Task: estimate the r2SCAN+rVV10 result for vacancy-compensated Ba-doped Pca2₁ Hf0.5Zr0.5O2, Ba on 6.25% of cation sites and vacancies on 3.12% of O sites ((001) film at 0% biaxial strain, one quasi-random Hf15Zr15Ba2O62 cell, single domain, axis 1 the long one and 3 along the polarization as counted from fluorite) (remark: not checked against measurements).
Answer: elastic stiffness C44 87 GPa, elastic stiffness C55 80 GPa and elastic stiffness C66 105 GPa

Task: estimate the PBEsol result for polar Pca2₁ ZrO2 with cation-site Y and anion-site H fractions of 3.12% and 1.56% respectively (stress-free, one quasi-random Zr31YO63H cell, single domain, axis 1 the long one and 3 along the polarization as counted from fluorite) (remark: not checked against measurements).
Answer: elastic stiffness C44 80 GPa, elastic stiffness C55 81 GPa and elastic stiffness C66 116 GPa

Task: estimate the PBEsol result for Mg/Nb co-substituted Pca2₁ HfO2 (Mg on 6.25% of cation sites, Nb on 12.5% of cation sites) (stress-free, one quasi-random Hf26Nb4Mg2O64 cell, single domain, axis 1 the long one and 3 along the polarization as counted from fluorite) (remark: not checked against measurements).
Answer: elastic stiffness C44 83 GPa, elastic stiffness C55 82 GPa and elastic stiffness C66 121 GPa

Task: estimate the r2SCAN result for vacancy-compensated Ca-doped Pca2₁ Hf0.25Zr0.75O2, Ca on 6.25% of cation sites and vacancies on 3.12% of O sites (stress-free, one quasi-random Zr23Hf7Ca2O62 cell, single domain, axis 1 the long one and 3 along the polarization as counted from fluorite) (remark: not checked against measurements).
Answer: elastic stiffness C44 80 GPa, elastic stiffness C55 70 GPa and elastic stiffness C66 101 GPa

Q: What does PBEsol give for polar Pca2₁ Hf0.5Zr0.5O2 with cation-site La and anion-site F fractions of 12.5% and 6.25% respectively (stress-free, one quasi-random Hf14Zr14La4O60F4 cell, single domain, axis 1 the long one and 3 along the polarization as counted from fluorite) (remark: not checked against measurements)?
A: The elastic stiffness C44 is 76 GPa, the elastic stiffness C55 is 69 GPa and the elastic stiffness C66 is 93 GPa.

Q: What does r2SCAN give for polar orthorhombic (Pca2_1) Hf0.5Zr0.5O2, Ca on 3.12% of cation sites, compensating O vacancies on 1.56% of O sites, uncompensated O vacancies on 1.56% of O sites (stress-free, one quasi-random Zr16Hf15CaO62 cell, single domain, axis 1 the long one and 3 along the polarization as counted from fluorite) (remark: not checked against measurements)?
A: The elastic stiffness C44 is 82 GPa, the elastic stiffness C55 is 77 GPa and the elastic stiffness C66 is 115 GPa.

Q: What does LDA give for Ga/V co-substituted Pca2₁ ZrO2 (Ga on 3.12% of cation sites, V on 3.12% of cation sites) (stress-free, one quasi-random Zr30GaVO64 cell, single domain, axis 1 the long one and 3 along the polarization as counted from fluorite) (remark: not checked against measurements)?
A: The elastic stiffness C44 is 77 GPa, the elastic stiffness C55 is 78 GPa and the elastic stiffness C66 is 111 GPa.

Task: estimate the r2SCAN result for Mg/W co-substituted Pca2₁ Hf0.5Zr0.5O2 (Mg on 6.25% of cation sites, W on 6.25% of cation sites) (stress-free, one quasi-random Hf14Zr14Mg2W2O64 cell, single domain, axis 1 the long one and 3 along the polarization as counted from fluorite) (remark: not checked against measurements).
Answer: elastic stiffness C44 85 GPa, elastic stiffness C55 75 GPa and elastic stiffness C66 113 GPa

Task: estimate the r2SCAN result for polar orthorhombic ZrO2 (No. 29) with 1.56% of the anions replaced by C and 1.56% of the O sites vacant to balance charge (stress-free, Zr32CO62 cell, single domain, axis 1 the long one and 3 along the polarization as counted from fluorite) (remark: not checked against measurements).
Answer: elastic stiffness C44 78 GPa, elastic stiffness C55 72 GPa and elastic stiffness C66 103 GPa

Task: estimate the HSE06 result for polar orthorhombic (Pca21) HfO2 with Sr on 6.25% of the cation sites and Ta on 12.5% of the cation sites (stress-free, one quasi-random Hf26Ta4Sr2O64 cell, single domain, axis 1 the long one and 3 along the polarization as counted from fluorite) (remark: not checked against measurements).
Answer: elastic stiffness C44 87 GPa, elastic stiffness C55 68 GPa and elastic stiffness C66 112 GPa

Q: What does HSE06 give for polar orthorhombic (Pca21) Hf0.25Zr0.75O2 with Si on 6.25% of the cation sites (stress-free, one quasi-random Zr23Hf7Si2O64 cell, single domain, axis 1 the long one and 3 along the polarization as counted from fluorite) (remark: not checked against measurements; the polar phase is strongly distorted; a more distorted form of the stress-free polar phase is lower)?
A: The elastic stiffness C44 is 80 GPa, the elastic stiffness C55 is 26 GPa and the elastic stiffness C66 is 87 GPa.

Task: estimate the r2SCAN+rVV10 result for Sr/W co-substituted Pca2₁ ZrO2 (Sr on 6.25% of cation sites, W on 6.25% of cation sites) (stress-free, one quasi-random Zr28Sr2W2O64 cell, single domain, axis 1 the long one and 3 along the polarization as counted from fluorite) (remark: not checked against measurements).
Answer: elastic stiffness C44 78 GPa, elastic stiffness C55 74 GPa and elastic stiffness C66 109 GPa

Task: estimate the LDA result for polar Pca2₁ Hf0.5Zr0.5O2 with cation-site Y and anion-site F fractions of 3.12% and 1.56% respectively (stress-free, one quasi-random Zr16Hf15YO63F cell, single domain, axis 1 the long one and 3 along the polarization as counted from fluorite) (remark: not checked against measurements).
Answer: elastic stiffness C44 90 GPa, elastic stiffness C55 95 GPa and elastic stiffness C66 133 GPa

Task: estimate the PBEsol result for Si/Ce co-substituted Pca2₁ Hf0.5Zr0.5O2 (Si on 6.25% of cation sites, Ce on 6.25% of cation sites) (stress-free, one quasi-random Hf14Zr14Si2Ce2O64 cell, single domain, axis 1 the long one and 3 along the polarization as counted from fluorite) (remark: not checked against measurements).
Answer: elastic stiffness C44 72 GPa, elastic stiffness C55 51 GPa and elastic stiffness C66 92 GPa

Task: estimate the r2SCAN result for polar orthorhombic (Pca21) Hf0.5Zr0.5O2 with La on 6.25% of the cation sites and W on 3.12% of the cation sites (stress-free, one quasi-random Zr15Hf14La2WO64 cell, single domain, axis 1 the long one and 3 along the polarization as counted from fluorite) (remark: not checked against measurements).
Answer: elastic stiffness C44 84 GPa, elastic stiffness C55 70 GPa and elastic stiffness C66 110 GPa

Q: What does LDA give for Sc/P co-substituted Pca2₁ HfO2 (Sc on 3.12% of cation sites, P on 3.12% of cation sites) (stress-free, one quasi-random Hf30ScPO64 cell, single domain, axis 1 the long one and 3 along the polarization as counted from fluorite) (remark: not checked against measurements)?
A: The elastic stiffness C44 is 89 GPa, the elastic stiffness C55 is 90 GPa and the elastic stiffness C66 is 128 GPa.

Q: What does LDA give for polar orthorhombic (Pca21) Hf0.5Zr0.5O2 with Sc on 3.12% of the cation sites and F on 1.56% of the anion sites (stress-free, one quasi-random Zr16Hf15ScO63F cell, single domain, axis 1 the long one and 3 along the polarization as counted from fluorite) (remark: not checked against measurements)?
A: The elastic stiffness C44 is 90 GPa, the elastic stiffness C55 is 97 GPa and the elastic stiffness C66 is 135 GPa.

Task: estimate the HSE06 result for La/Mo co-substituted Pca2₁ Hf0.5Zr0.5O2 (La on 12.5% of cation sites, Mo on 6.25% of cation sites) (stress-free, one quasi-random Hf13Zr13La4Mo2O64 cell, single domain, axis 1 the long one and 3 along the polarization as counted from fluorite) (remark: not checked against measurements; the polar phase is strongly distorted).
Answer: elastic stiffness C44 63 GPa, elastic stiffness C55 27 GPa and elastic stiffness C66 75 GPa

Q: What does LDA give for polar orthorhombic Hf0.5Zr0.5O2 (No. 29) with 1.56% of the anions replaced by C and 1.56% of the O sites vacant to balance charge (stress-free, one quasi-random Hf16Zr16CO62 cell, single domain, axis 1 the long one and 3 along the polarization as counted from fluorite) (remark: not checked against measurements)?
A: The elastic stiffness C44 is 82 GPa, the elastic stiffness C55 is 85 GPa and the elastic stiffness C66 is 118 GPa.

Task: estimate the r2SCAN result for polar orthorhombic (Pca21) HfO2 with Se on 1.56% of the anion sites (stress-free, Hf32O63Se cell, single domain, axis 1 the long one and 3 along the polarization as counted from fluorite) (remark: not checked against measurements).
Answer: elastic stiffness C44 91 GPa, elastic stiffness C55 89 GPa and elastic stiffness C66 130 GPa

Task: estimate the LDA result for polar orthorhombic (Pca21) ZrO2 with Y on 12.5% of the cation sites, Si on 6.25% of the cation sites and compensating vacancies on 3.12% of the O sites (stress-free, one quasi-random Zr26Y4Si2O62 cell, single domain, axis 1 the long one and 3 along the polarization as counted from fluorite) (remark: not checked against measurements; the polar phase is strongly distorted).
Answer: elastic stiffness C44 57 GPa, elastic stiffness C55 59 GPa and elastic stiffness C66 79 GPa

Task: estimate the r2SCAN+rVV10 result for Y/Mo co-substituted Pca2₁ HfO2 (Y on 12.5% of cation sites, Mo on 6.25% of cation sites) (stress-free, one quasi-random Hf26Y4Mo2O64 cell, single domain, axis 1 the long one and 3 along the polarization as counted from fluorite) (remark: not checked against measurements).
Answer: elastic stiffness C44 87 GPa, elastic stiffness C55 77 GPa and elastic stiffness C66 116 GPa